{"compound": "beta-silicon nitride", "system": "point defect Taᵢ, charge -2, spin 1/2, about C1 symmetry, nucleus: Si with 4 N at 1.80 to 1.95 Å and 1 Ta at 2.46 Å, 2.46 Å from the atom with the most spin", "method": "DFT-HSE06", "remark": "a lower, rearranged state exists", "site spin magnetisation (Voronoi-cell integration) [electrons]": 0.005, "s-orbital spin population in the atom's PAW sphere [electrons]": -0.003, "atomic p spin population ρ_p (PAW sphere) [electrons]": -0.002, "d-projected spin magnetization within the atom's PAW sphere [electrons]": 0.002}
{"compound": "alpha-quartz SiO2", "space_group": "P3221", "system": "As on Si's site next to P on Si's site, charge -1, spin 1/2, about C1 symmetry, nucleus: Si with 4 O at 1.59 to 1.63 Å, 3.11 Å from the atom with the most spin", "method": "DD-PBE0 on HSE06 geometries", "remark": "this charge is never the stable one", "site spin magnetisation (Voronoi-cell integration) [electrons]": 0.004}
{"compound": "diamond cubic silicon", "system": "(Zn_{Si}–C_{Si}) defect complex, charge -1, spin 1/2, about Cs symmetry, nucleus: Si with 3 Si at 2.33 to 2.37 Å and 1 Zn at 2.51 Å, with the most spin, mean of 2 alike", "method": "DFT-HSE06", "site spin magnetisation (Voronoi-cell integration) [electrons]": 0.208, "s-orbital spin population in the atom's PAW sphere [electrons]": 0.016, "atomic p spin population ρ_p (PAW sphere) [electrons]": 0.081, "d-projected spin magnetization within the atom's PAW sphere [electrons]": 0.001}
{"compound": "m-hafnium oxide", "system": "point defect Coᵢ, charge 0, spin 1/2, about C1 symmetry, nucleus: Hf with 7 O at 2.04 to 2.25 Å, 4.88 Å from the atom with the most spin", "method": "PBEsol on HSE06 geometries", "site spin magnetisation (Voronoi-cell integration) [electrons]": -0.003}
{"compound": "4H-silicon carbide", "system": "(V_{Si}–V_{C}) defect complex, 4H polytype, charge 0, spin 1, on the hexagonal site of Si and the quasi-cubic site of C, about Cs symmetry, nucleus: Si with 4 C at 1.83 to 1.91 Å, 1.83 Å from the atom with the most spin, mean of 2 alike, the highest in isotropic coupling's size of 3 such", "method": "DFT-HSE06", "remark": "the ground state is unsure", "site spin magnetisation (Voronoi-cell integration) [electrons]": 0.006, "s-orbital spin population in the atom's PAW sphere [electrons]": -0.003, "atomic p spin population ρ_p (PAW sphere) [electrons]": -0.005, "d-projected spin magnetization within the atom's PAW sphere [electrons]": 0.008}